DFT results

When an O vacancy with added 2 H near the interface of SiO2 on the polar faces of 4H-SiC (depth 3.1 Å from interface 1 into amorphous SiO2, 4H-SiC Si face (0001)) is calculated with TASK (remark: one site in one model; one charge is only metastable; the passivant doesn't stay bonded at the defect; the same calculation in HSE06 missed its lab check), the (+4/+3) charge transition level above the VBM of 4H-SiC is -0.15 eV, the (+4/+2) charge transition level above the VBM of 4H-SiC is -1.81 eV and the (+3/+2) charge transition level above the VBM of 4H-SiC is -3.48 eV.